Computed values

formula & system & functional & remark & ¹¹⁵In quadrupolar coupling constant C_Q [MHz] \\
\hline
amorphous InGaZnO4 (cooled at 3 K/ps) & In atom (bonded to 6 O; 2.84 Å from the defect) at interstitial H (charge -1; as H on metal; nearest metals In at 1.8 Å, Ga at 2.1 Å, Ga at 2.6 Å, Ga at 2.8 Å and Ga at 2.8 Å) & HSE06 on r²SCAN geometries & such values missed their lab check, which had only other elements; a learned potential made the glass; usually not the lowest form at this charge; includes a lasting rearrangement of the glass & 220 \\